We ran DFT (r2SCAN) on the Ca–Cu complex (Ca_Hf–Cu_i) in monoclinic HfO2 (q = -3) and found that its Bader partial charge q on one hafnium atom lying 4.0 Å from the defect center is 2.56 e and its Bader partial charge q on one oxygen atom lying 4.1 Å from the defect center is -1.36 e.